interface between Pd₃Hf and Al₂O₃ by r2SCAN (remark: a learned potential made the glass; this method failed a lab check: effective work function on HfO₂) -> Φ_m,eff 4.389 eV
GaAs/Al₀.₃₇₅Ga₀.₆₂₅As interface, coherently strained to (001)-oriented GaAs by HSE06 + spin-orbit coupling -> conduction-band edge of the second layer above that of the first layer 0.293 eV, valence-band edge of the first layer above that of the second layer 0.216 eV, calculated band gap E_g of the first layer 1.304 eV, calculated band gap E_g of the second layer 1.812 eV
Ge(111)/TiCr₂ interface by r2SCAN with HSE06 band edges (remark: this method failed its lab check) -> n-type SBH 0.45 eV, p-type SBH 0.20 eV
monolayer BiOI stacked on monolayer PtSe₂ by r2SCAN+rVV10 -> interlayer binding energy per unit area 12.63 meV/Å², interlayer spacing 3.611 Å, interface dipole -0.112 eV
Cu₂HgSiSe₄(110)/InGaN₂(110) [wurtzite (10-10)] heterojunction by r2SCAN+rVV10 with HSE06 band edges -> valence-band edge of the film above that of the substrate 0.92 eV, conduction-band edge of the film above that of the substrate 0.37 eV
AlP(110)/V interface by r2SCAN -> interfacial energy per unit area (γ_int) 0.29 J/m²
FeSe₂(001) covered by V₂AlC(0001) by r2SCAN+rVV10 -> minimum interfacial distance 2.28 Å, interface dipole 0.28 eV
Y₅Ge₃(10-10) covered by MoSi₂(101) by r2SCAN+rVV10 -> ideal work of separation 3.23 J/m², minimum interfacial distance 2.68 Å, contact potential 2.09 eV
Si(100) covered by WN(10-10) by r2SCAN+rVV10 -> minimum interfacial distance 1.80 Å, interface dipole 0.39 eV
Zn₂SnO₄(010) [spinel (110)] covered by LiPb(11-20) by r2SCAN+rVV10 (remark: this method failed a lab check: work of separation) -> ideal work of separation 2.10 J/m²
Mo(110) covered by YF₃(010) by r2SCAN+rVV10 (remark: this method missed its lab check) -> clamped-ion relative permittivity of the film in the thickness direction 2.59
cubic PbTiO₃(100) covered by Cu₂S(101) by r2SCAN+rVV10 -> ideal work of separation 0.63 J/m², minimum interfacial distance 1.95 Å, interface dipole 0.86 eV
Au(110) covered by Lu₂O₃(110) by r2SCAN+rVV10 (remark: an idealized interface; this method failed its lab check) -> frozen-ion A/C of the interface 0.3 m²/F, extra SiO₂-equivalent thickness with electronic screening only 0.1 Å
Ni(111)–Na₂O(111) interface by r2SCAN+rVV10 (remark: this method failed a lab check: a work of adhesion's change between two substrates) -> ideal work of separation 0.62 J/m², min(W_sep, 2γ_metal) 0.62 J/m², θ_c 138 °
CdS(0001)/TiN interface by r2SCAN with HSE06 band edges (remark: this method failed a lab check: a barrier's change between two contacts on one III–V crystal; this method failed a lab check: a barrier's change between two nitrides or other such compounds on Si or Ge) -> n-type SBH 0.17 eV, p-type SBH 2.00 eV
interface between Ru₃Bi and SiO₂ by r2SCAN with HSE06 band edges (remark: a learned potential made the glass; doubtful) -> p-type SBH 5.207 eV
interface between largely disordered Ni₃Hf and ZrO₂, with 4.5 interfacial O atoms per nm² by r2SCAN with HSE06 band edges (remark: a learned potential made the glass; doubtful) -> p-type SBH 3.829 eV
Mg₀.₁₂₅Zn₀.₈₇₅O/Cd₀.₀₆₂₅Zn₀.₉₃₇₅O interface, coherently strained to (10−10)-oriented GaN by HSE06 + spin-orbit coupling -> conduction-band edge of the second layer above that of the first layer -0.301 eV, calculated band gap E_g of the first layer 2.742 eV, calculated band gap E_g of the second layer 2.294 eV
interfacial Te occupying an Ge-or-Si site in the C49-TiSi₂(010)/Si₀.₅Ge₀.₅(001) contact, 1.62 × 10¹⁴ atoms per square centimeter by HSE06 (remark: a lone dopant may differ; an idealized interface; the same calculation in r2SCAN failed its lab check) -> bulk-to-interface segregation energy ΔE_seg (Si₀.₅Ge₀.₅ bulk reference) -2.76 eV
HfNBr on MoTe2 by r2SCAN+rVV10 with HSE06 band edges -> conduction-band edge of the top layer above that of the bottom layer -0.363 eV
monolayer WTeSe stacked on monolayer WS₂ by r2SCAN+rVV10 with HSE06 band edges (remark: this method failed a lab check: barrier for holes) -> valence-band edge of the bottom layer above that of the top layer -0.451 eV
Ir on CdZnTe2(001) by r2SCAN -> interfacial energy per unit area (γ_int) 1.33 J/m²
BaSiN₂(010) covered by TaN(10-11) [P-62m] by r2SCAN+rVV10 (remark: this method failed a lab check: work of separation) -> ideal work of separation 0.66 J/m²
P63/mmc LiNbO2(0001) on R-3m Al4C3(0001) by r2SCAN+rVV10 -> ideal work of separation 0.69 J/m², minimum interfacial distance 2.31 Å, interface dipole -0.84 eV